Computed values

compound	symmetry	theory	scandium 3d occupation number per atom	normalized first moment of the occupied Sc 3d projected density of states about the VBM [eV]	rhodium 4d occupation number per atom	normalized first moment of the occupied Rh 4d projected density of states about the VBM [eV]	oxygen 2p occupation number per atom	normalized first moment of the occupied O 2p projected density of states about the VBM [eV]
rhombohedral Sc6RhO12	R-3	r2SCAN	1.2	-2.48	6.4	-4.62	4.9	-2.06